Ag$_{4}$Mn$_{3}$Te$_{8}$ (space group R$\bar{3}$m), aluminum-for-manganese substitution (AlMn), substituted fraction x = 1/6 by PBEsol -> density of states within about 0.4 eV of the Fermi level 0.559 states/eV per atom, spin polarisation near the Fermi level 3.62 %, net spin moment of the cell 15.93 μB, largest spin moment on one atom 3.378 μB
Ga4N3As (space group Pm), P substituting for As, 1 in 4 by r2SCAN -> substitution energy -0.74 eV
MgHgZn4S6 (space group P3m1), neutral Zn vacancy (site 3 of 4), 36-atom cell by r2SCAN -> calculated widest gap near the Fermi level 1.502 eV, calculated gap between filled and empty levels 0.000 eV
Hf$_{5}$CN$_{4}$(110) surface (space group C2/m), thickness t = 6.0 Å by PBEsol -> calculated band gap 0.00 eV
CrAl$_{3}$ (space group I4/mmm), molybdenum-for-chromium substitution (MoCr), substituted fraction x = 1/8 by HSE06 -> density of states within about 0.4 eV of the Fermi level 0.215 states/eV per atom, spin polarisation near the Fermi level -8.24 %, net spin moment of the cell 1.454 μB, largest spin moment on one atom 3.549 μB
FePt$_{2}$Ni$_{2}$(11$\bar{2}$0) surface (space group R3m), thickness t = 5.3 Å by r2SCAN -> density of states within about 0.2 eV of the Fermi level 0.735 states/eV per atom, spin polarisation near the Fermi level -51.28 %, largest spin moment on one atom 3.265 μB
Ba$_{3}$Mg$_{4}$Zn$_{4}$ (space group I$\bar{4}$2m), neutral zinc vacancy (VZn), 33 atoms per supercell, pure elements as reference by r2SCAN -> formation energy 0.40 eV
W$_{3}$Se$_{2}$Te$_{4}$ (space group P$\bar{6}$m2), bromine-for-selenium substitution (BrSe), substituted fraction x = 1/8 by MS-B86bl (remark: doubtful) -> net spin moment of the cell 0.121 μB, largest spin moment on one atom 0.036 μB
Zr$_{4}$Ru$_{3}$Rh (space group Amm2) by PET-OMAD-S (machine-learned potential) -> volume 17.2 Å³/atom
MgZr$_{2}$N (space group R3m) by HSE06 -> density of states within about 0.4 eV of the Fermi level 0.438 states/eV per atom
WSTe(110) surface (space group F$\bar{4}$3m), thickness t = 9.0 Å by MACE-MPA-0 (machine-learned potential) -> surface energy 0.93 J/m2
PtAg$_{2}$, slab cut parallel to the (10$\bar{1}$1) plane, thickness ≈ 11 Å, indexed as {511} in the underlying cubic cell, Au substituted for the outermost Ag by HSE06 -> density of states within about 0.2 eV of the Fermi level 0.294 states/eV per atom
Ni$_{4}$Zn (space group R$\bar{3}$m) by r2SCAN -> lattice constant a 2.503 Å, lattice constant c 30.28 Å, density 9.099 g/cm³, mean distance to the nearest neighbour 2.463 Å, shortest distance between two atoms 2.450 Å
Rh$_{5}$Ge$_{2}$Si (space group Pbam) by r2SCAN -> volume 13.8 Å³/atom
2H-TaSe$_{2}$ (space group P6$_{3}$/mmc), platinum-for-tantalum substitution (PtTa), substituted fraction x = 1/8 by LDA (remark: doubtful: it includes the strain energy of another functional's geometry) -> substitution energy 1.65 eV
La$_{2}$YSb$_{2}$(101) surface (space group P4/mbm), thickness t = 7.7 Å by PBEsol -> density of states within about 0.2 eV of the Fermi level 0.965 states/eV per atom
MoTlOI$_{4}$ (space group C2) by r2SCAN+rVV10 (remark: not the ground state) -> electron effective mass 0.71 m_e
Cu$_{2}$VS$_{4}$ (space group P$\bar{4}$2m) by rVV10 -> volume 21.0 Å³/atom
Ca$_{4}$MgIn$_{3}$ (space group R$\bar{3}$m) by r2SCAN -> lattice constant a 5.455 Å, lattice constant c 26.76 Å
RhGa$_{3}$(100) surface (space group P4$_{2}$/mnm), thickness t = 16.2 Å by r2SCAN+SOC -> density of states within about 0.2 eV of the Fermi level 0.307 states/eV per atom
In$_{2}$GaN$_{3}$(10$\bar{1}$0) surface (space group P$\bar{3}$m1), thickness t = 11.1 Å by r2SCAN -> surface energy 2.09 J/m2
CaSnO3 (space group Cmcm) by rigid-ion Morse (force field) -> bulk modulus 151 GPa [measured: CaSnO3 (Pnma): bulk modulus = 163 GPa]
MgCd$_{15}$Se$_{8}$Te$_{8}$ (space group P3m1) by r2SCAN+D3(BJ)-ATM -> calculated widest gap near the Fermi level 0.752 eV, calculated gap between filled and empty levels 0.752 eV
Sn$_{2}$BO$_{3}$Cl (space group P321) by HSE06 -> calculated band gap 3.75 eV